DFT results

Within optB88-vdW, monoclinic Sr2CaRhS6 in P2_1/c is found to have a density of states N(E) averaged over approximately EF ± 0.4 eV of 0.631 states/eV per atom.

monoclinic Mn16PbGe in C2/m was studied in r2SCAN+rVV10, where its density of states N(E) averaged over approximately EF ± 0.4 eV equals 1.100 states/eV per atom.

CoPd2 in Immm (spins parallel) was studied in BEEF-vdW, where its density of states N(E) averaged over approximately EF ± 0.4 eV equals 1.181 states/eV per atom, its spin polarization near EF equals -72.01 % and its largest local spin magnetic moment μ_spin equals 2.075 Bohr magnetons.

orthorhombic Ir2Rh4Al3Ga3 in Pmmm (+2.4% [100] uniaxial strain) was studied in r²SCAN (remark: doubtful: the average over energy may be far from the value at the Fermi level itself, and can even change the other way), where its density of states N(E) averaged over approximately EF ± 0.4 eV equals 0.314 states/eV per atom.